Computed values

[r2SCAN+rVV10] CoNiAu2Sn8 (space group I4/mmm) (remark: doubtful): excess enthalpy over a mechanical mixture of P4/mmm NiAuSn4 and P4/mmm CoAuSn4 = -1.657 meV/atom